Calculated properties

According to DFT (PBE), NaP2BiSe6 (P2_1) has an avg. NN distance at the Na site (8 neighbors) of 3.304 Å.